Relaxed structures from a DFT study of SiMe3Cl adsorbed on TiN(111), with a full layer of F in the places of the next N

They can include metastable forms and reference structures, such as a clean host or a free molecule. Learned potentials proposed many of the starting structures, and made any amorphous part.

A slab (C3ClF12H9N36O12SiTi48), relaxed in rev-vdW-DF2 with the first 48 atoms held:
122
Lattice="10.362 0 0 -5.181 8.9737 0 0 0 30.042" pbc="T T F"
O 1.727 0 5.007
O 6.908 0 5.007
O -0.863 1.496 5.007
O 4.317 1.496 5.007
O 1.727 2.991 5.007
O 6.908 2.991 5.007
O -0.863 4.487 5.007
O 4.317 4.487 5.007
O -3.454 5.982 5.007
O 1.727 5.982 5.007
O -0.863 7.479 5.007
O 4.317 7.479 5.007
Ti 3.454 0 5.958
Ti 8.635 0 5.958
Ti 0.863 1.496 5.958
Ti 6.045 1.496 5.958
Ti -1.727 2.991 5.958
Ti 3.454 2.991 5.958
Ti 0.863 4.487 5.958
Ti 6.045 4.487 5.958
Ti -1.727 5.982 5.958
Ti 3.454 5.982 5.958
Ti -4.317 7.479 5.958
Ti 0.863 7.479 5.958
N 0 0 7.18
N 5.181 0 7.18
N 2.591 1.496 7.18
N 7.772 1.496 7.18
N 0 2.991 7.18
N 5.181 2.991 7.18
N -2.591 4.487 7.18
N 2.591 4.487 7.18
N 0 5.982 7.18
N 5.181 5.982 7.18
N -2.591 7.479 7.18
N 2.591 7.479 7.18
Ti 1.727 0 8.401
Ti 6.908 0 8.401
Ti -0.863 1.496 8.401
Ti 4.317 1.496 8.401
Ti 1.727 2.991 8.401
Ti 6.908 2.991 8.401
Ti -0.863 4.487 8.401
Ti 4.317 4.487 8.401
Ti -3.454 5.982 8.401
Ti 1.727 5.982 8.401
Ti -0.863 7.479 8.401
Ti 4.317 7.479 8.401
N 3.452 0.005 9.639
N 8.635 0.001 9.633
N 0.869 1.497 9.639
N 6.046 1.499 9.648
N -1.728 2.996 9.639
N 3.454 2.992 9.633
N 0.866 4.49 9.648
N 6.05 4.488 9.639
N -1.727 5.983 9.633
N 3.452 5.988 9.639
N -4.315 7.482 9.647
N 0.868 7.479 9.639
Ti 10.351 0.011 10.885
Ti 2.597 1.507 10.887
Ti 7.786 1.491 10.885
Ti -0.006 2.981 10.881
Ti 5.17 3.002 10.885
Ti -2.583 4.498 10.886
Ti 2.605 4.483 10.885
Ti -0.011 5.993 10.884
Ti 5.175 5.972 10.879
Ti -2.575 7.474 10.885
Ti 2.597 7.49 10.886
Ti -0.006 8.964 10.881
N 1.732 0.008 12.128
N -0.863 1.494 12.059
N 4.309 1.5 12.109
N 1.735 2.986 12.11
N 6.913 2.999 12.127
N -0.871 4.489 12.108
N 4.317 4.486 12.057
N -3.445 5.977 12.108
N 1.731 5.99 12.127
N -0.865 7.478 12.059
N 4.308 7.483 12.107
N 1.733 8.969 12.109
Ti 8.656 0.04 13.193
Ti 0.814 1.515 13.201
Ti 6.033 1.478 13.193
Ti -1.684 2.957 13.197
Ti 3.478 3.031 13.195
Ti 0.852 4.469 13.193
Ti 5.994 4.506 13.194
Ti 3.496 5.949 13.195
Ti -1.701 6.02 13.193
Ti 0.812 7.497 13.198
Ti 6.034 7.461 13.189
Ti -1.684 8.941 13.201
F 2.598 1.508 14.392
F -2.589 4.49 14.4
F 2.594 7.481 14.402
F 5.192 0.014 14.504
F 7.759 1.504 14.467
F 0.007 3.007 14.503
F 5.197 2.988 14.468
F 2.58 4.499 14.467
F 0.014 5.976 14.469
F 5.19 5.996 14.506
F -2.603 7.476 14.457
F -5.175 8.962 14.46
H -3.39 5.88 16.537
H 4.278 7.443 16.577
Cl 1.899 0.197 17.372
C -3.322 5.977 17.628
C 4.354 7.515 17.671
H -2.257 6.012 17.902
H 3.847 8.439 17.988
H 6.6 5.072 18.076
H 3.811 6.66 18.105
Si -4.225 7.5 18.227
C -4.088 7.69 20.083
H -3.036 7.723 20.4
H -4.576 8.615 20.422
H 5.79 6.841 20.591

A slab (C3ClF12H9N36O12SiTi48), relaxed in vdW-DF2 with the first 48 atoms held:
122
Lattice="10.6041 0 0 -5.3021 9.1834 0 0 0 30.744" pbc="T T F"
O 1.768 0 5.124
O 7.069 0 5.124
O -0.883 1.531 5.124
O 4.418 1.531 5.124
O 1.768 3.061 5.124
O 7.069 3.061 5.124
O -0.883 4.592 5.124
O 4.418 4.592 5.124
O -3.535 6.122 5.124
O 1.768 6.122 5.124
O -0.883 7.653 5.124
O 4.418 7.653 5.124
Ti 3.534 0 6.098
Ti 8.837 0 6.098
Ti 0.883 1.531 6.098
Ti 6.186 1.531 6.098
Ti -1.768 3.061 6.098
Ti 3.534 3.061 6.098
Ti 0.883 4.592 6.098
Ti 6.186 4.592 6.098
Ti -1.768 6.122 6.098
Ti 3.534 6.122 6.098
Ti -4.418 7.653 6.098
Ti 0.883 7.653 6.098
N 0 0 7.348
N 5.302 0 7.348
N 2.651 1.531 7.348
N 7.953 1.531 7.348
N 0 3.061 7.348
N 5.302 3.061 7.348
N -2.651 4.592 7.348
N 2.651 4.592 7.348
N 0 6.122 7.348
N 5.302 6.122 7.348
N -2.651 7.653 7.348
N 2.651 7.653 7.348
Ti 1.768 0 8.597
Ti 7.069 0 8.597
Ti -0.883 1.531 8.597
Ti 4.418 1.531 8.597
Ti 1.768 3.061 8.597
Ti 7.069 3.061 8.597
Ti -0.883 4.592 8.597
Ti 4.418 4.592 8.597
Ti -3.535 6.122 8.597
Ti 1.768 6.122 8.597
Ti -0.883 7.653 8.597
Ti 4.418 7.653 8.597
N 3.534 0.004 9.861
N 8.837 0.001 9.856
N 0.888 1.532 9.861
N 6.187 1.534 9.868
N -1.768 3.065 9.861
N 3.535 3.062 9.856
N 0.886 4.595 9.868
N 6.19 4.593 9.861
N -1.767 6.123 9.856
N 3.533 6.127 9.861
N -4.416 7.657 9.867
N 0.887 7.654 9.861
Ti 10.594 0.011 11.138
Ti 2.657 1.541 11.14
Ti 7.967 1.527 11.136
Ti -0.005 3.052 11.135
Ti 5.292 3.071 11.137
Ti -2.645 4.602 11.139
Ti 2.665 4.588 11.137
Ti -0.01 6.132 11.136
Ti 5.297 6.113 11.131
Ti -2.637 7.649 11.138
Ti 2.656 7.664 11.139
Ti -0.005 9.175 11.135
N 1.771 0.006 12.408
N -0.883 1.529 12.356
N 4.412 1.535 12.392
N 1.774 3.058 12.392
N 7.073 3.067 12.407
N -0.889 4.594 12.39
N 4.418 4.591 12.354
N -3.527 6.118 12.39
N 1.77 6.128 12.407
N -0.885 7.652 12.356
N 4.411 7.657 12.39
N 1.771 9.18 12.39
Ti 8.85 0.031 13.496
Ti 0.846 1.549 13.505
Ti 6.176 1.515 13.498
Ti -1.733 3.035 13.501
Ti 3.552 3.092 13.499
Ti 0.875 4.576 13.498
Ti 6.147 4.609 13.498
Ti -1.748 6.149 13.496
Ti 3.569 6.097 13.498
Ti 6.177 7.638 13.491
Ti 0.843 7.67 13.501
Ti -1.733 9.16 13.505
F 2.659 1.545 14.713
F -2.65 4.594 14.724
F 2.652 7.655 14.723
F 5.311 0.011 14.806
F 7.944 1.538 14.775
F 0.005 3.074 14.806
F 5.315 3.061 14.773
F 2.644 4.603 14.774
F 0.01 6.118 14.775
F 5.308 6.134 14.81
F -2.66 7.649 14.764
F 5.303 9.174 14.763
H -3.508 6.104 16.834
H 4.377 7.667 16.828
Cl 1.899 0.251 17.638
C -3.46 6.208 17.919
C 4.44 7.765 17.913
H -2.408 6.24 18.21
H 3.938 8.693 18.199
H 6.695 5.313 18.362
H 3.889 6.93 18.358
Si -4.375 7.749 18.499
C -4.264 7.949 20.368
H -3.224 7.987 20.7
H -4.757 8.867 20.696
H 5.855 7.106 20.87

A slab (C3ClF12H9N36O12SiTi48), relaxed in rev-vdW-DF2 with the first 48 atoms held:
122
Lattice="10.362 0 0 -5.181 8.9737 0 0 0 30.042" pbc="T T F"
O 1.727 0 5.007
O 6.908 0 5.007
O -0.863 1.496 5.007
O 4.317 1.496 5.007
O 1.727 2.991 5.007
O 6.908 2.991 5.007
O -0.863 4.487 5.007
O 4.317 4.487 5.007
O -3.454 5.982 5.007
O 1.727 5.982 5.007
O -0.863 7.479 5.007
O 4.317 7.479 5.007
Ti 3.454 0 5.958
Ti 8.635 0 5.958
Ti 0.863 1.496 5.958
Ti 6.045 1.496 5.958
Ti -1.727 2.991 5.958
Ti 3.454 2.991 5.958
Ti 0.863 4.487 5.958
Ti 6.045 4.487 5.958
Ti -1.727 5.982 5.958
Ti 3.454 5.982 5.958
Ti -4.317 7.479 5.958
Ti 0.863 7.479 5.958
N 0 0 7.18
N 5.181 0 7.18
N 2.591 1.496 7.18
N 7.772 1.496 7.18
N 0 2.991 7.18
N 5.181 2.991 7.18
N -2.591 4.487 7.18
N 2.591 4.487 7.18
N 0 5.982 7.18
N 5.181 5.982 7.18
N -2.591 7.479 7.18
N 2.591 7.479 7.18
Ti 1.727 0 8.401
Ti 6.908 0 8.401
Ti -0.863 1.496 8.401
Ti 4.317 1.496 8.401
Ti 1.727 2.991 8.401
Ti 6.908 2.991 8.401
Ti -0.863 4.487 8.401
Ti 4.317 4.487 8.401
Ti -3.454 5.982 8.401
Ti 1.727 5.982 8.401
Ti -0.863 7.479 8.401
Ti 4.317 7.479 8.401
N 3.451 0.006 9.639
N 8.64 0.008 9.632
N 0.869 1.495 9.641
N 6.047 1.5 9.646
N -1.73 2.997 9.641
N 3.446 2.992 9.631
N 0.865 4.49 9.65
N 6.051 4.488 9.638
N -1.722 5.977 9.632
N 3.451 5.986 9.639
N -4.315 7.483 9.646
N 0.867 7.478 9.64
Ti 10.352 0.01 10.894
Ti 2.596 1.508 10.898
Ti 7.785 1.493 10.894
Ti -0.007 2.978 10.863
Ti 5.159 3.004 10.861
Ti -2.582 4.499 10.898
Ti 2.602 4.482 10.893
Ti -0.01 5.991 10.897
Ti 5.175 5.973 10.882
Ti -2.568 7.465 10.864
Ti 2.602 7.5 10.864
Ti -0.006 8.963 10.883
N 1.726 0.013 12.129
N 6.919 0 12.099
N -0.861 1.5 12.069
N 4.308 1.498 12.097
N 1.734 2.987 12.113
N 6.919 2.996 12.127
N -0.87 4.492 12.117
N 4.311 4.485 12.052
N -3.445 5.976 12.097
N 1.727 5.984 12.129
N -0.863 7.472 12.058
N 4.311 7.486 12.101
Ti 8.651 0.029 13.194
Ti 0.805 1.547 13.242
Ti 6.022 1.481 13.183
Ti -1.654 2.966 13.24
Ti 3.492 3.024 13.193
Ti 0.835 4.435 13.235
Ti 5.987 4.501 13.182
Ti -1.719 6.034 13.206
Ti 3.498 5.961 13.184
Ti 0.824 7.51 13.187
Ti 6.046 7.452 13.182
Ti -1.686 8.931 13.191
F 2.635 1.478 14.397
F 7.721 4.504 14.383
F 0.033 6.026 14.432
F 2.595 7.481 14.404
F 5.187 0.016 14.495
F 7.715 1.481 14.453
F 5.199 2.989 14.471
F 2.626 4.519 14.452
F 5.189 5.989 14.495
F -2.614 7.502 14.468
F 5.195 8.916 14.453
Cl 0.002 2.999 15.084
H 6.414 3.72 16.669
F -1.564 5.77 16.772
H 5.839 6.724 16.787
H 7.797 3.022 17.543
C 6.988 3.766 17.605
C 6.364 6.799 17.751
H -3.554 7.804 17.819
Si -2.691 5.477 17.914
H 6.316 3.463 18.424
H 5.612 6.707 18.55
H -1.009 4.82 19.622
C -1.809 5.572 19.559
H -1.355 6.563 19.708
H -2.506 5.392 20.392

A slab (C3ClF12H9N36O12SiTi48), relaxed in vdW-DF2 with the first 48 atoms held:
122
Lattice="10.6041 0 0 -5.3021 9.1834 0 0 0 30.744" pbc="T T F"
O 1.768 0 5.124
O 7.069 0 5.124
O -0.883 1.531 5.124
O 4.418 1.531 5.124
O 1.768 3.061 5.124
O 7.069 3.061 5.124
O -0.883 4.592 5.124
O 4.418 4.592 5.124
O -3.535 6.122 5.124
O 1.768 6.122 5.124
O -0.883 7.653 5.124
O 4.418 7.653 5.124
Ti 3.534 0 6.098
Ti 8.837 0 6.098
Ti 0.883 1.531 6.098
Ti 6.186 1.531 6.098
Ti -1.768 3.061 6.098
Ti 3.534 3.061 6.098
Ti 0.883 4.592 6.098
Ti 6.186 4.592 6.098
Ti -1.768 6.122 6.098
Ti 3.534 6.122 6.098
Ti -4.418 7.653 6.098
Ti 0.883 7.653 6.098
N 0 0 7.348
N 5.302 0 7.348
N 2.651 1.531 7.348
N 7.953 1.531 7.348
N 0 3.061 7.348
N 5.302 3.061 7.348
N -2.651 4.592 7.348
N 2.651 4.592 7.348
N 0 6.122 7.348
N 5.302 6.122 7.348
N -2.651 7.653 7.348
N 2.651 7.653 7.348
Ti 1.768 0 8.597
Ti 7.069 0 8.597
Ti -0.883 1.531 8.597
Ti 4.418 1.531 8.597
Ti 1.768 3.061 8.597
Ti 7.069 3.061 8.597
Ti -0.883 4.592 8.597
Ti 4.418 4.592 8.597
Ti -3.535 6.122 8.597
Ti 1.768 6.122 8.597
Ti -0.883 7.653 8.597
Ti 4.418 7.653 8.597
N 3.538 0.008 9.86
N 8.846 0.016 9.86
N 0.888 1.526 9.864
N 6.192 1.526 9.859
N 3.518 3.063 9.859
N 8.831 3.064 9.864
N 0.886 4.598 9.865
N 6.191 4.599 9.86
N -1.757 6.109 9.86
N 3.539 6.117 9.858
N 0.876 7.654 9.859
N 6.179 7.656 9.86
Ti -0.001 3.058 11.036
Ti 5.29 3.061 11.022
Ti -2.645 7.643 11.026
Ti 2.656 7.661 11.024
Ti 0.004 0.002 11.172
Ti 5.304 0.002 11.164
Ti 2.651 1.531 11.173
Ti 7.953 1.535 11.171
Ti -2.649 4.594 11.173
Ti 2.653 4.595 11.169
Ti 0.002 6.127 11.173
Ti 5.302 6.125 11.163
N 1.755 0.023 12.39
N 7.063 0.018 12.374
N 4.41 1.52 12.368
N 9.717 1.524 12.391
N 1.779 3.061 12.397
N 7.097 3.06 12.386
N -0.89 4.603 12.397
N 4.406 4.606 12.369
N 1.755 6.102 12.383
N 7.066 6.11 12.372
N -0.867 7.651 12.375
N 4.436 7.655 12.374
Ti 6.134 1.608 13.496
Ti 3.635 3.062 13.504
Ti 6.135 4.519 13.487
Ti -1.815 6.21 13.519
Ti 3.493 6.202 13.492
Ti -4.328 7.649 13.494
Ti 0.973 7.66 13.495
Ti -1.803 9.107 13.497
Ti 3.49 9.107 13.502
Ti 0.82 1.64 13.569
Ti -1.641 3.061 13.566
Ti 0.822 4.487 13.566
F 5.305 0.005 14.718
F 2.696 1.512 14.718
F 7.912 1.509 14.719
F 2.698 4.615 14.717
F 7.897 4.607 14.704
F 5.302 6.12 14.718
F 0.021 6.174 14.698
F 5.301 9.135 14.721
F 5.312 3.07 14.869
F -2.664 7.678 14.863
F 2.654 7.652 14.86
Cl 0 3.065 15.487
H 6.801 3.652 16.997
F -1.536 5.853 17.049
H 6.022 6.625 17.022
H 8.198 3.069 17.91
C 7.351 3.761 17.934
C 6.545 6.778 17.969
H -3.673 7.801 17.979
Si -2.671 5.531 18.197
H 6.688 3.448 18.747
H 5.808 6.69 18.773
C -1.813 5.737 19.858
H -0.971 5.047 19.954
H -1.429 6.753 19.979
H -2.502 5.54 20.684
